DFT results

With DFT-PBE, we obtain for a neutral H interstitial in Ba2F2BrCl [P4mm] (24-atom cell) a total magnetic moment per cell of 1 μB and a maximum site-projected spin moment of 0.686 μB.

With DFT-PBEsol, we obtain for a lead dopant on a potassium site (Pb_K) in cubic KTaO3 (dopant: Pb, 12.5%) (remark: doubtful) a total magnetic moment per cell of 0.087 μB and a maximum site-projected spin moment of 0.005 μB.